Ag2Hg2P4Sr3 [P-3m1]
functional: r²SCAN+rVV10
average volume per atom: 23.3 Å³/atom

AgGa3Y4 [P-1]
functional: r2SCAN
average volume per atom: 24.1 Å³/atom

Cs4Ge8Sn [Pmn21]
functional: r2SCAN
average volume per atom: 37.8 Å³/atom

N2NiZr [Pnma]
functional: r2SCAN
average volume per atom: 12.3 Å³/atom